First-principles data

optB86b-vdW on r²SCAN geometries predicts that osmium diffusion via vacancies in Rh (Fm-3m) (replacing rhodium, with a rhodium-site vacancy as its partner) (remark: not checked against measurements) has a barrier to long-range 3D migration of 2.57 eV, a maximum saddle-point energy of the dopant-moving jumps, with the lowest dopant–vacancy pair as zero of 2.57 eV and an Eb(solute–vacancy), with Eb > 0 for attraction of 0.02 eV.
r2SCAN predicts that Mn(i) diffusion in TaN (tantalum nitride) (P-6m2) (remark: not checked against measurements) has a migration energy in the (001) plane of 3.64 eV, an upper bound on the migration barrier for three-dimensional diffusion of 3.69 eV and a transition-state solution energy of Mn, highest saddle, vs. elemental bulk Mn of 11.77 eV.